Computed values

Compound  Symmetry  Case  Theory  Remark  Result
CH3N(CH3)CH2CH2NCH2 adsorbed on Si-terminated CoSi2(111)  -  -  detailed balance with unit sticking on rev-vdW-DF2  this method missed its lab check on binding energies  log10 of the desorption rate constant in s⁻¹ at 200 °C -0.2; log10 of the desorption rate constant in s⁻¹ at 300 °C 3.4; log10 of the desorption rate constant in s⁻¹ at 400 °C 5.9
gas-phase dissociation RhCp(C2Me2)(CO) → RhCp(CO) + MeC≡CMe  -  C2Me2: 2-butyne  ωB97M-V//ωB97X-D3(BJ)  not checked against measurements; a ground state's spin is unsure  bond strength (BDE, 0 K) 1.75 eV
Pt5InAs  P4/mmm, tetragonal  r²SCAN geometry  HSE06 + Boltzmann transport with a constant mean free path  not checked against measurements  [ρ(B) − ρ(0)]/ρ(0) (orbital, B ⊥ J, mean of three axes, Bλ = 100 T nm) 1.0 %; [ρ(B) − ρ(0)]/ρ(0) (orbital, B ⊥ J, mean of three axes, Bλ = 1000 T nm) 42 %; orbital magnetoresistance with field parallel to current (average of three axes, B times mean free path = 100 T nm) 0.29 %; orbital magnetoresistance with field parallel to current (average of three axes, B times mean free path = 1000 T nm) 11 %
silicon-I  -  arsenic-vacancy pair (AsSi–VSi), M_tot = 1 μ_B at q = 0, M_tot = 0 μ_B at q = -1  HISS  the spin is unsure; such values missed their lab check  vertical optical transition energy for electron ionization at q = -1 0.69 eV; Eem^vert (h⁺ capture, initial q = -1) 0.73 eV; vertical valence-band-to-defect transition energy, initial charge 0 1.41 eV
gaseous Ir(PF3)3⁻  -  singlet, anion of: tris(trifluorophosphine)iridium  ωB97X-D3(BJ)  -  Ir partial atomic charge (Hirshfeld) -0.34 e; Hirshfeld charge on each trifluorophosphine ligand -0.22 e
TiN(001)/m-HfO2(010)/TiN(001) stack  -  O vacancy (4.3 Å into the monoclinic HfO2(010) from the electrode's outer plane; nearest its centre are Hf at 2.1 Å, Hf at 2.1 Å and O at 2.4 Å) in a stack  PBEsol on r²SCAN geometries  atoms' shifts narrowly missed their lab check; one small model of the interface; the stack has a lower, rebuilt form; includes a wider rearrangement of the stack  O 1s ΔBE due to the defect (initial state, single atom, r = 3.1 Å from the defect centre) 0.74 eV; Hf 4f ΔBE due to the defect (initial state, single atom, r = 3.2 Å from the defect centre) -0.17 eV; initial-state O 1s binding-energy shift caused by the defect (one atom 3.3 Å from the defect's centre, the 4th highest in value of 4 sorts there) -0.24 eV; initial-state ΔBE(O 1s) due to the defect (single atom, 3rd highest ΔBE of 4 site types 3.3 Å from defect center) -0.07 eV; change in O 1s binding energy on introducing the defect (initial-state model, single-atom value, 2nd highest among 4 kinds of site 3.3 Å from the defect centre) 0.03 eV; defect-induced O 1s XPS binding energy shift in the initial-state approximation for the one atom of the highest-valued of 4 types located 3.3 Å from the center of the defect 0.27 eV
polar o-phase (Pca21) Hf0.5Zr0.5O2 (001) film with 6 layers of metal ions and vacuum on both sides  -  polarization along the c axis, alternating Hf/Zr layers, NH2⁻ added to the positive side and H⁺ to the negative side, 1 of each per 26 Å² surface cell  r²SCAN on r²SCAN+rVV10 geometries  not checked against measurements  specific surface energy (mean of both faces, relative to the crystal and free NH3 at 0 K) 1.46 J/m^2; E − E_ref (ref.: bulk monoclinic P21/c with isolated NH3 at 0 K) 456.8 meV per cation; total energy of the corresponding bulk phase relative to the bulk m-phase (P21/c) 55.3 meV per cation
atomic Cl adsorbed on Al/Co-terminated CoAl(110)  -  -  r²SCAN+rVV10//rev-vdW-DF2  the same calculation in rev-vdW-DF2 missed its lab check; the slab's lower magnetic state isn't used  E_ads (negative if bound) -3.99 eV; formation energy relative to HCl(g) and H2(g) -1.72 eV
cleavage of the Ge–Ge bond in Ge(GeH3)2F-GeH3 (Ge cluster model) by F⁻ in aqueous solution  -  associative attack at 1 molar etchant, with 3 more water molecules included explicitly  ωB97M-V/C-PCM//B3LYP-D4  this method missed its lab check; the change with temperature is unreliable; ωB97M-V's barriers for Ge and SiGe are far above those from measured etch rates  log10 of the pseudo-first-order Eyring rate constant per bond in s⁻¹ at 80 °C and 1 mol/L etchant -5.8
GaN  P63mc  wurtzite structure, under a constant hydrostatic pressure of 4 GPa, in tension along [2-1-10], other stresses relaxed, stress and strain counted from the hydrostatic state  DFT-r2SCAN  -  transverse strain ε_[0001] under an applied tensile strain of 26.2% -5.8 %
β-Si3N4  P63/m  Zn on Si's site, net spin 2 μB at charge 0 and 1 μB at charge -1  DD-r²SCAN  such values missed their lab check  vertical transition energy for radiative electron capture, initial charge state 0 4.85 eV; vertical valence-band-to-defect transition energy, initial charge 0 2.10 eV
copper  Fm-3m, cubic  halfway point of 1/6[11-2] slip on the (111) plane, using a short periodic cell  DFT-r2SCAN  not checked against measurements  GSF energy per unit area 185 mJ/m²
amorphous In-Ga-Zn oxide (In:Ga:Zn = 1:3:2)  -  O atom (neighbours Ga at 1.85 Å (which has 4 O), Ga at 1.94 Å (4 O), Ga at 1.98 Å (4 O); 2.43 Å from the defect) at an O vacancy (charge +2; the missing O was bonded to 2 In and 1 Ga; nearest metals Ga at 2.0 Å, Ga at 2.4 Å, In at 2.4 Å, In at 3.0 Å and Ga at 3.0 Å)  r²SCAN with half a core hole  such values missed their lab check; a learned potential made the glass; includes a lasting rearrangement of the glass  O K-edge XAS onset shift vs. the same atom in the defect-free structure 0.12 eV; change in oxygen K-edge X-ray absorption centroid energy from that of the same atom without the defect -0.49 eV
amorphous InGaZnO4 with a low mass density of 4.75 g cm⁻³  -  O atom (bonded to 1 In, 1 Ga and 2 Zn; 3.31 Å from the defect) at interstitial H (charge -1; as H on metal; nearest metals Ga at 1.7 Å, In at 2.0 Å, In at 2.4 Å, In at 3.2 Å and Ga at 3.4 Å)  DFT-r2SCAN  not checked against measurements; a learned potential made the glass; usually not the lowest form at this charge; without the cell's charged background, about 0.2 eV higher per unit of positive charge; with the core hole its sign may differ  initial-state ΔBE(O 1s) vs. the O mean in the defect-free film 0.12 eV; initial-state O 1s core-level shift (CLS) from the same atom's binding energy in the pristine structure -0.09 eV
a-HfOF2  -  reaction Hf* + F* + Hhfac(g) → Hf(hfac)* + HF(g) at a top Hf atom (originally bonded to 6 F), 1.39 nm² slab cell  rev-vdW-DF2//r²SCAN+rVV10  not checked against measurements; a state may be metastable; one site of one small amorphous model  ΔE of ligand uptake -0.14 eV
boron at the coincidence-lattice interface of copper (111) with the nitrogen-terminated (111) face of TiN  -  0.66 nm² of interface per solute atom, surface cell ratio 4:3, relative rotation 30°, residual TiN strain -2.4% / -2.4%  DFT-r2SCAN  this method missed its lab check; an idealized interface, with no sites tried inside the TiN  Rice-Wang embrittlement energy per solute atom, signed negative for embrittlers and positive for cohesion enhancers, solute ending up on the Cu fracture surface 1.14 eV; change in work of separation per unit area (solute on the Cu fracture surface) 0.27 J/m^2